Calculated properties

GGA-PBEsol run on BiAsO4 (I41/amd) finished: static dielectric constant ε_0 = 23.3